Calculated properties

According to r2SCAN meta-GGA, rhombohedral Pu3AgCs2O12 (R-3m, No. 166) has an energy above hull of 29 meV/atom, a cohesive energy of 4.87 eV/atom, a density of 6.61 g/cm³ and a formation energy with spin-orbit coupling of -2.287 eV/atom.
According to r2SCAN meta-GGA, monoclinic Cu2MgSrH6 (C2/c, No. 15) has a nearest neighbours (Cu–H) of 1.60 Å, a nearest neighbours (Mg–H) of 1.92 Å and a nearest neighbours (Sr–H) of 2.46 Å.
According to r2SCAN meta-GGA, monoclinic ZrAg2F7 (C2/c, No. 15) (remark: elastically unstable) has a density of 6.08 g/cm³.
According to r2SCAN meta-GGA, tetragonal AlInS2 (I4/mcm, No. 140) has a volume of 22.8 Å³ per atom.
At the r2SCAN meta-GGA level, orthorhombic Rh3TiMg2 (Cmmm, No. 65) shows a nearest neighbours (Ti–Rh) of 2.61 Å and a nearest neighbours (Mg–Rh) of 2.65 Å.
At the r2SCAN meta-GGA level, tetragonal GaZn4Cu3La2 (P-4m2, No. 115) shows a reflectance (450 nm) of 58 %, a reflectance (550 nm) of 59 %, a reflectance (633 nm) of 68 % and a reflectance (650 nm) of 68 %.
At the r2SCAN meta-GGA level, orthorhombic Ga6Co6Mg (Immm, No. 71) shows a nearest neighbours (Co–Co) of 2.46 Å, a nearest neighbours (Co–Ga) of 2.48 Å and a nearest neighbours (Mg–Ga) of 2.83 Å.
According to r2SCAN meta-GGA, tetragonal Sn3Pd12Co (P4/mmm, No. 123) has a plasma frequency of 2.94 eV, a rms Fermi velocity of 3.47 ×10⁵ m/s, a resistivity times mean free path of 23.3 ×10⁻¹⁶ Ω m², a lowest plasma frequency of 2.27 eV, a highest plasma frequency of 3.23 eV and a resistivity times mean free path along best axis of 19.5 ×10⁻¹⁶ Ω m².
According to r2SCAN+rVV10, monoclinic AgRb2Cl7 (C2/m, No. 12) has a mean Bader basin volume (Rb) of 27.9 Å³, a mean Bader basin volume (Ag) of 16.0 Å³ and a mean Bader basin volume (Cl) of 29.9 Å³.
At the r2SCAN meta-GGA level, tetragonal Al4ZnBa2Ge3 (P-4m2, No. 115) shows a volume of 22.7 Å³ per atom.
At the r2SCAN+rVV10 level, triclinic Am2Cs3Cl8 (P-1, No. 2) shows a spin polarisation of current of 100 %.
At the r2SCAN+rVV10 level, K3CeP2 (Ibam) shows an energy above hull of 94 meV/atom, a cohesive energy of 3.09 eV/atom and a density of 2.45 g/cm³.
At the r2SCAN meta-GGA level, Ti2CoGa2 (I41/amd) shows an interband ε2 (3 eV) of 19 and an interband ε2 (5 eV) of 8.9.
According to r2SCAN meta-GGA, Hf4C2O (C2/m) has a bulk modulus of 193 GPa.
According to HSE06 hybrid DFT, orthorhombic Ga3Na8RbP6 (Pnma, No. 62) has a computed least direct gap of 1.64 eV and a computed band gap with spin-orbit coupling of 1.44 eV.
At the r2SCAN+rVV10 level, C24H34CoN2O10 (P-1) shows a bulk modulus of 18 GPa.